Formula, Space group, Case, Functional, Remark, Formation energy [eV per atom]
In3GaAl2P2As4, "P1, no. 1", -, PET-MAD-S 1.6 (machine-learned potential), -, -0.47
NbWSn2S8, Cm, "sheet, 1 layer", PET-OMAD-S (machine-learned potential), doubtful: it includes the strain energy of another functional's geometry, -0.43